First-principles data

orthorhombic ordered RbKCdSn0.5Si0.5 (Amm2, no. 38) was studied in SCAN, where its enthalpy of mixing ΔH_mix from the Amm2 end members RbKCdSn and RbKCdSi equals 0.560 meV atom⁻¹.